formula	case	method	remark	quadrupole coupling C_Q of ²H [MHz]	field-gradient asymmetry η
amorphous In-Ga mixed oxide with a molar In-to-Ga ratio of 2:1	H atom (neighbours Ga at 1.58 Å (which has 3 O), In at 2.44 Å (5 O); nearest O at 2.70 and 2.74 Å) at an O vacancy holding one H (charge +1; as H on metal; the missing O was bonded to 1 In and 2 Ga; nearest metals Ga at 1.9 Å, Ga at 2.5 Å, In at 2.6 Å, In at 2.9 Å and Ga at 3.6 Å)	r2SCAN meta-GGA	such values missed their lab check, which had only other elements; a learned potential made the glass	0.071	0.17